Calculated properties

Within r2SCAN, Ba on Hf's site next to Ta on Hf's site in monoclinic HfO2 (P21/c) (net spin 0 μB at charge +1 and 1 μB at charge 0) (remark: one charge is never the lowest (negative U); from an extrapolated curve; such values missed their lab check) is found to have an E(q = +1, Req of q = 0) − E(q = +1, Req of q = +1) of 4.01 eV and an electron–phonon coupling strength (Huang–Rhys factor) in charge state +1, from the geometry of charge state 0 of 97.

Within DD-r2SCAN, the F-C pair (F_C–C_Si) in 4H-carborundum (on h-site Si and k-site C, then h-site C and h-site Si after taking an electron, spin moment 1 μB for charge -2 and 0 μB for charge -3, metastable state at charge -3) (remark: one charge is never the lowest (negative U); such values missed their lab check) is found to have an E(q = -2, Req of q = -3) − E(q = -2, Req of q = -2) of 0.48 eV, an electron–phonon coupling strength (Huang–Rhys factor) in charge state -2, from the geometry of charge state -3 of 11, a ħω_eff, charge state q = -2, along the -2/-3 configuration coordinate of 40 meV, an E(q = -3, Req of q = -2) − E(q = -3, Req of q = -3) of 0.50 eV, an electron–phonon coupling strength (Huang–Rhys factor) in charge state -3, from the geometry of charge state -2 of 11 and a ħω_eff, charge state q = -3, along the -2/-3 configuration coordinate of 38 meV.

Within r2SCAN, a Tc atom occupying a Zn lattice site in zinc monoxide (total magnetization (μB): 3 for q = +2, 4 for q = +1, metastable minimum for q = +2) (remark: such values missed their lab check) is found to have an E(q = +2, Req of q = +1) − E(q = +2, Req of q = +2) of 0.99 eV, an electron–phonon coupling strength (Huang–Rhys factor) in charge state +2, from the geometry of charge state +1 of 30, a ħω_eff, charge state q = +2, along the +2/+1 configuration coordinate of 29 meV and a ħω_eff, charge state q = +1, along the +2/+1 configuration coordinate of 26 meV.

A N atom occupying an O lattice site in theta-aluminum(III) oxide (O site with Al coordination number 4 and average bond distance 1.93 Å, supercell moment 1 μB for charge 0, 0 μB for charge -1, metastable atomic arrangement for charge 0) was studied in DD-r2SCAN (remark: such values missed their lab check), where its E(q = 0, Req of q = -1) − E(q = 0, Req of q = 0) equals 1.67 eV, its electron–phonon coupling strength (Huang–Rhys factor) in charge state 0, from the geometry of charge state -1 equals 28, its ħω_eff, charge state q = 0, along the 0/-1 configuration coordinate equals 54 meV, its E(q = -1, Req of q = 0) − E(q = -1, Req of q = -1) equals 1.86 eV, its electron–phonon coupling strength (Huang–Rhys factor) in charge state -1, from the geometry of charge state 0 equals 26 and its ħω_eff, charge state q = -1, along the 0/-1 configuration coordinate equals 66 meV.

Within HSE06, the vacancy-B pair (V_As–B_Ga) in gallium monoarsenide (total magnetic moment 0 μB for q = +3 and 1 μB for q = +2) (remark: one charge is never the lowest (negative U); such values missed their lab check) is found to have an E(q = +3, Req of q = +2) − E(q = +3, Req of q = +3) of 0.47 eV, an electron–phonon coupling strength (Huang–Rhys factor) in charge state +3, from the geometry of charge state +2 of 37, a ħω_eff, charge state q = +3, along the +3/+2 configuration coordinate of 12 meV, an E(q = +2, Req of q = +3) − E(q = +2, Req of q = +2) of 0.20 eV, an electron–phonon coupling strength (Huang–Rhys factor) in charge state +2, from the geometry of charge state +3 of 19 and a ħω_eff, charge state q = +2, along the +3/+2 configuration coordinate of 10 meV.

Within r2SCAN, As on N's site next to B on Ga's site in wurtzite GaN (P63mc) (net spin 0 μB at charge +2 and 1 μB at charge +1) (remark: one charge would lose its carrier to a band; from an extrapolated curve; such values missed their lab check) is found to have an E(q = +2, Req of q = +1) − E(q = +2, Req of q = +2) of 0.33 eV and an electron–phonon coupling strength (Huang–Rhys factor) in charge state +2, from the geometry of charge state +1 of 8.5.

A Tc atom occupying a Zr lattice site in monoclinic zirconium(IV) oxide (No. 14) (total magnetic moment 1 μB for q = +2 and 2 μB for q = +1) was studied in DD-r2SCAN (remark: such values missed their lab check), where its E(q = +2, Req of q = +1) − E(q = +2, Req of q = +2) equals 0.96 eV, its electron–phonon coupling strength (Huang–Rhys factor) in charge state +2, from the geometry of charge state +1 equals 21, its ħω_eff, charge state q = +2, along the +2/+1 configuration coordinate equals 38 meV, its E(q = +1, Req of q = +2) − E(q = +1, Req of q = +1) equals 1.04 eV, its electron–phonon coupling strength (Huang–Rhys factor) in charge state +1, from the geometry of charge state +2 equals 24 and its ħω_eff, charge state q = +1, along the +2/+1 configuration coordinate equals 37 meV.

W on Hf's site next to interstitial H in HfZrO4 (Pc) (net spin 2 μB at charge +1 and 1 μB at charge 0, in a metastable form at charge +1) was studied in HSE06 (remark: a lower electronic state was found; from an extrapolated curve; such values missed their lab check), where its E(q = 0, Req of q = +1) − E(q = 0, Req of q = 0) equals 2.18 eV.

Within r2SCAN, the vacancy-Be pair (V_N–Be_Al) in aluminium nitride (total magnetic moment 0 μB for q = +2 and 1 μB for q = +1) (remark: such values missed their lab check) is found to have an E(q = +2, Req of q = +1) − E(q = +2, Req of q = +2) of 1.20 eV, an electron–phonon coupling strength (Huang–Rhys factor) in charge state +2, from the geometry of charge state +1 of 33, a ħω_eff, charge state q = +2, along the +2/+1 configuration coordinate of 32 meV, an E(q = +1, Req of q = +2) − E(q = +1, Req of q = +1) of 1.30 eV, an electron–phonon coupling strength (Huang–Rhys factor) in charge state +1, from the geometry of charge state +2 of 33 and a ħω_eff, charge state q = +1, along the +2/+1 configuration coordinate of 35 meV.

Within r2SCAN, the Ni-In pair (Ni_i–In_Si) in elemental silicon (total magnetization (μB): 1 for q = 0, 0 for q = -1, metastable minimum for q = -1) (remark: such values missed their lab check) is found to have an E(q = 0, Req of q = -1) − E(q = 0, Req of q = 0) of 0.08 eV, an electron–phonon coupling strength (Huang–Rhys factor) in charge state 0, from the geometry of charge state -1 of 6.3, a ħω_eff, charge state q = 0, along the 0/-1 configuration coordinate of 13 meV, an E(q = -1, Req of q = 0) − E(q = -1, Req of q = -1) of 0.07 eV, an electron–phonon coupling strength (Huang–Rhys factor) in charge state -1, from the geometry of charge state 0 of 6.2 and a ħω_eff, charge state q = -1, along the 0/-1 configuration coordinate of 12 meV.

A Ru atom occupying a Ti lattice site in rutile titanium(IV) oxide (No. 136) (total magnetic moment 1 μB for q = +3 and 2 μB for q = +2) was studied in HISS (remark: depends on the cell's size; such values missed their lab check), where its E(q = +3, Req of q = +2) − E(q = +3, Req of q = +3) equals 0.75 eV, its electron–phonon coupling strength (Huang–Rhys factor) in charge state +3, from the geometry of charge state +2 equals 22, its ħω_eff, charge state q = +3, along the +3/+2 configuration coordinate equals 26 meV, its E(q = +2, Req of q = +3) − E(q = +2, Req of q = +2) equals 0.96 eV, its electron–phonon coupling strength (Huang–Rhys factor) in charge state +2, from the geometry of charge state +3 equals 28 and its ħω_eff, charge state q = +2, along the +3/+2 configuration coordinate equals 28 meV.

The H-Fe pair (H_i–Fe_Ga) in β-gallium sesquioxide (Ga site with O coordination number 6 and average bond distance 2.00 Å, supercell moment 5 μB for charge +1, 4 μB for charge 0, metastable atomic arrangement for charge +1) was studied in r2SCAN (remark: such values missed their lab check), where its E(q = +1, Req of q = 0) − E(q = +1, Req of q = +1) equals 0.88 eV, its electron–phonon coupling strength (Huang–Rhys factor) in charge state +1, from the geometry of charge state 0 equals 18, its ħω_eff, charge state q = +1, along the +1/0 configuration coordinate equals 42 meV and its ħω_eff, charge state q = 0, along the +1/0 configuration coordinate equals 38 meV.

Within HSE06, Ga on Si's site next to Zr on Si's site in α-quartz SiO2 (P3221) (net spin 2 μB at charge +1 and 1 μB at charge 0, in a metastable form at charge +1) (remark: the same atoms are lower as another defect; from an extrapolated curve; such values missed their lab check) is found to have an E(q = +1, Req of q = 0) − E(q = +1, Req of q = +1) of 0.98 eV and an electron–phonon coupling strength (Huang–Rhys factor) in charge state +1, from the geometry of charge state 0 of 25.

A Mg monovacancy in magnesium monoxide (total magnetic moment 2 μB for q = 0 and 1 μB for q = -1) was studied in DD-r2SCAN (remark: such values missed their lab check), where its E(q = 0, Req of q = -1) − E(q = 0, Req of q = 0) equals 1.46 eV, its electron–phonon coupling strength (Huang–Rhys factor) in charge state 0, from the geometry of charge state -1 equals 23, its ħω_eff, charge state q = 0, along the 0/-1 configuration coordinate equals 56 meV, its E(q = -1, Req of q = 0) − E(q = -1, Req of q = -1) equals 1.66 eV, its electron–phonon coupling strength (Huang–Rhys factor) in charge state -1, from the geometry of charge state 0 equals 24 and its ħω_eff, charge state q = -1, along the 0/-1 configuration coordinate equals 63 meV.

The F-Sn pair (F_i–Sn_Ga) in indium gallium zinc oxide (No. 10) (no cation disorder, net spin moment per supercell 1 μB in charge state +1 and 0 μB in charge state 0) was studied in r2SCAN (remark: one charge would lose its carrier to a band; from an extrapolated curve; such values missed their lab check), where its E(q = +1, Req of q = 0) − E(q = +1, Req of q = +1) equals 0.93 eV and its electron–phonon coupling strength (Huang–Rhys factor) in charge state +1, from the geometry of charge state 0 equals 44.